1. La3GdN4 in P1: DFT-r2SCAN first-neighbor distance r(Gd–N) 2.37 Å, first-neighbor distance r(La–N) 2.47 Å
2. Na2Ni2O5 in P1: r2SCAN+U first-neighbor distance r(Ni–O) 1.85 Å, first-neighbor distance r(Na–O) 2.13 Å
3. C12H16K2MgN12O16 in C2/m: r2SCAN+rVV10 first-neighbor distance r(O–H) 0.98 Å, first-neighbor distance r(N–H) 1.03 Å, first-neighbor distance r(C–O) 1.22 Å, first-neighbor distance r(C–N) 1.35 Å, first-neighbor distance r(Mg–O) 2.10 Å, first-neighbor distance r(K–O) 2.78 Å
4. Cr9Ru4 in R-3m: DFT-r2SCAN smallest chromium–chromium separation d_min 2.30 Å, smallest ruthenium–ruthenium separation d_min 2.39 Å, first-neighbor distance r(Cr–Ru) 2.60 Å
5. AgCu3Se3 in R-3: DFT-r2SCAN first-neighbor distance r(Cu–Se) 2.43 Å, first-neighbor distance r(Ag–Se) 2.83 Å
6. MoNi4Pt3 in I4/mmm: DFT-r2SCAN first-neighbor distance r(Mo–Ni) 2.57 Å, first-neighbor distance r(Ni–Pt) 2.57 Å
7. SrCa2Zn2Si2 in R-3m: r2SCAN+rVV10 first-neighbor distance r(Zn–Si) 2.42 Å, first-neighbor distance r(Ca–Zn) 3.11 Å, first-neighbor distance r(Sr–Si) 3.32 Å
8. Na2NbReO6 in P21/c: DFT-r2SCAN first-neighbor distance r(Re–O) 1.93 Å, first-neighbor distance r(Nb–O) 1.98 Å, first-neighbor distance r(Na–O) 2.46 Å
9. ordered Ba0.5Sr0.5Sn in Cmcm: DFT-r2SCAN smallest tin–tin separation d_min 2.94 Å, first-neighbor distance r(Sr–Sn) 3.51 Å, first-neighbor distance r(Ba–Sn) 3.61 Å
10. La2P4O13 in C2/c: DFT-r2SCAN first-neighbor distance r(P–O) 1.48 Å, first-neighbor distance r(La–O) 2.35 Å
11. Ca2Cu3Si in Cm: DFT-r2SCAN first-neighbor distance r(Cu–Si) 2.41 Å, first-neighbor distance r(Ca–Cu) 2.90 Å
12. Zr2AuAl in Pmmm: DFT-r2SCAN first-neighbor distance r(Au–Al) 2.88 Å, smallest zirconium–zirconium separation d_min 2.88 Å